DFT results

With a collision-limit estimate on ωB97M(2)//PBE0-D3(BJ), we obtain for the gas-phase reaction Ti(SMe)4 → Ti(SMe)3 + SMe (remark: not checked against measurements) a log10(k∞,max/s⁻¹) at 200 °C of -15.2, a log10(k∞,max/s⁻¹) at 300 °C of -9.3 and a log10(k∞,max/s⁻¹) at 400 °C of -5.1.